Computed values

formula, system, method, remark, last normal stress before it first gives way [GPa]
interstitial O at the Σ5 (310)[001] symmetric tilt grain boundary in bcc Mo, "one O atom per 0.31 nm² of boundary, pulled along its normal at 0 K with the lateral lattice held, 52-site bicrystal 5.2 Å across at its narrowest with boundaries 13 Å apart", r2SCAN meta-GGA, not checked against measurements, 20.8
Co substituting for Cu at the Σ5 (310)[001] symmetric tilt grain boundary in fcc Cu, "one Co atom per 0.20 nm² of boundary, pulled along its normal at 0 K with the lateral lattice held, 40-site bicrystal 3.6 Å across at its narrowest with boundaries 12 Å apart", RPBE, not checked against measurements, 8.1